Computed values

formula & symmetry & case & method & remark & result & lab value \\
\hline
LaAgPb2 & P4/mmm & - & r2SCAN meta-GGA & - & volumetric mass density 9.95 g/cm^3; signed distance to the hull of all other phases (positive above) 75 meV per atom; cohesive energy E$_{c}$ 3.54 eV/atom; density of states at the Fermi level 0.38 per eV per atom & - \\
Rb3AlO3 & P-1 & - & G0W0@r2SCAN (with r2SCAN's spin-orbit coupling added) & - & theoretical direct QP gap (G₀W₀+SOC) 4.82 eV; lowest direct bandgap relative to the fundamental bandgap (one-shot GW with spin-orbit interaction) 0.06 eV & - \\
CdGa$_{2}$SiAs$_{4}$ & I$\bar{4}$2m & - & r2SCAN+rVV10 & - & rigidity modulus 41 GPa; modulus of elasticity 103 GPa & - \\
Bi4Ti3O12 & I4/mmm & - & HSE06 with spin-orbit coupling where it matters, at 300 K & - & n-type DOS effective mass m$_{d}$* at the HSE06 level 0.52 m_0 & - \\
NaLi2Hf6B14 & R-3m & - & r2SCAN meta-GGA & - & magnetic moment 0.00 Bohr magnetons per atom & - \\
YMgNi4 & F-43m & (111) surface & RPBE & - & RPBE adsorption energy of H -0.80 eV; RPBE adsorption energy of N -0.68 eV; hydrogen adsorption energy minus nitrogen adsorption energy calculated with the RPBE functional -0.12 eV & - \\
Sr19SiO20 & P21 & - & r2SCAN meta-GGA & - & volume per atom 17.2 Å³/atom & - \\
Li-Ta-Os compound LiTa$_{3}$Os$_{4}$ & I4/mmm & - & r2SCAN meta-GGA & - & rigidity modulus 145 GPa; modulus of elasticity 370 GPa & - \\
Li-Sr-Bi compound Li$_{3}$Sr$_{2}$Bi & R$\bar{3}$m & (02$\bar{2}$1)-oriented surface & r2SCAN+rVV10 & - & electron work function 2.91 eV & - \\
Pd$_{6}$PbTe (palladium lead telluride) & Fm$\bar{3}$m & - & r2SCAN meta-GGA & - & volume per atom 16.9 Å³/atom & - \\
Sc$_{5}$Ag$_{2}$Sb (scandium silver antimonide) & I4/mcm & - & r2SCAN+rVV10 & - & volume per atom 21.7 Å³/atom & - \\
CaScGe (calcium scandium germanide) & P4/nmm & - & r2SCAN meta-GGA & - & volumetric mass density 3.51 g/cm^3; signed distance to the hull of all other phases (positive above) 38 meV per atom; cohesive energy E$_{c}$ 4.07 eV/atom; density of states at the Fermi level 0.14 per eV per atom & - \\
CaCd$_{11}$Zn$_{11}$BeO$_{24}$ & P1 & - & B3LYP & - & theoretical E$_{gap}$ 2.16 eV & - \\
($\bar{1}$11)-oriented Cu$_{5}$GaSi$_{2}$Se$_{8}$ surface & P1 & - & r2SCAN meta-GGA & may be polar & surface energy γ 0.41 J/m² & - \\
CdSn$_{4}$S$_{8}$ (cadmium tin sulfide) & F$\bar{4}$3m & - & r2SCAN+U & - & theoretical E$_{gap}$ 0.00 eV & - \\
Ti-Mo-Ru compound Ti$_{3}$Mo$_{2}$Ru$_{2}$ & R$\bar{3}$m & (10$\bar{1}$1)-oriented surface & r2SCAN meta-GGA & - & surface energy γ 3.00 J/m² & - \\
LaTaO4 & C2/c & (010) surface, against: InP & HSE06, as a correction to r2SCAN & - & HSE06 depth of the valence band maximum below the vacuum level 7.91 eV; depth of the HSE06 conduction band minimum below the vacuum level 2.26 eV & - \\
LiCu$_{3}$Ge$_{2}$O$_{6}$ & C2/m & - & HSE06 hybrid DFT & - & theoretical minimum direct energy gap 2.48 eV; theoretical band gap including spin-orbit coupling 2.48 eV; volumetric mass density 5.81 g/cm^3; signed distance to the hull of all other phases (positive above) -21 meV per atom & - \\
Ir-Pt-Pb compound IrPt$_{3}$Pb$_{4}$ & P2$_{1}$/m & (011)-oriented surface & r2SCAN meta-GGA & - & electron work function 4.27 eV & - \\
Mg4CdO5 & I4/m & - & HSE06 hybrid DFT & or more & minimum same-k energy spacing from the lowest conduction band to the next near the conduction band minimum in HSE06 3 eV; smallest vertical energy difference, up to 5 eV, between the electron band and the next band near the conduction band edge in HSE06 5.00 eV & - \\
MnGaN$_{2}$ (manganese gallium nitride) & P$\bar{4}$m2 & - & r2SCAN meta-GGA & - & volume per atom 11.6 Å³/atom & - \\
LaSCl (lanthanum sulfide chloride) & F$\bar{4}$3m & - & r2SCAN+rVV10 & - & volumetric mass density 4.31 g/cm^3; signed distance to the hull of all other phases (positive above) 55 meV per atom; cohesive energy E$_{c}$ 5.51 eV/atom & LaSCl (orthorhombic, α-CeSI type, Pbca): density 4.16 g/cm³ (X-ray density, X-ray powder diffraction) \\
calcium ferrite-type magnesium aluminate & - & N replacing O & the study of a defect (r2SCAN, against HSE06's band edges) & - & ΔH$_{f}$ of the defect at E$_{F}$ = E$_{VBM}$ + E$_{g}$/2 in its most favorable growth limit 1.10 eV & - \\
Tm-Ta-Pt compound Tm$_{3}$TaPt$_{12}$ & P4/mmm & - & r2SCAN meta-GGA & 4f levels left out & theoretical E$_{gap}$ 0.00 eV & - \\
Y2TeSe & R3m & - & GGA-PBEsol & - & magnetic moment 0.00 Bohr magnetons per atom & - \\
Sr$_{11}$CaGdBi$_{11}$Cu$_{12}$S$_{36}$ & Pm & - & r2SCAN meta-GGA & the magnetic order is undecided & magnetic moment 0.10 Bohr magnetons per atom & - \\
ordered Ga$_{1.5}$Al$_{0.5}$O$_{3}$ & R3 & - & r2SCAN meta-GGA & - & bulk modulus B 240 GPa & - \\
Mg$_{3}$AsN & Ibca & - & r2SCAN meta-GGA & - & magnetic moment 0.00 Bohr magnetons per atom & - \\
Ga3AlN4 & Cmc21 & - & r2SCAN+rVV10 & - & volume per atom 11.1 Å³/atom & - \\
LiAlNb2Se4Cl3 & R3 & - & optB86b-vdW & - & magnetic moment 0.00 Bohr magnetons per atom & - \\
CuTe (copper monotelluride) & P3m1 & - & r2SCAN+D4 & - & bulk modulus B 52 GPa & - \\
Sr-Sn compound Sr$_{3}$Sn & Pnma & - & r2SCAN meta-GGA & - & volumetric mass density 3.70 g/cm^3; signed distance to the hull of all other phases (positive above) 51 meV per atom; cohesive energy E$_{c}$ 2.67 eV/atom & - \\